ωB97X-D3(BJ) gives gaseous Ru(CO)3(tBu-dad) (name: tricarbonyl(1,4-di-tert-butyl-1,4-diazabutadiene)ruthenium) a bond angle ∠(N–Ru–N) of 79 degrees.